[BLYP] Au2CuIn3Sn6 in P3m1, +0.8% (0001) biaxial strain: density of states within about 0.4 eV of the Fermi level = 0.444 states/eV per atom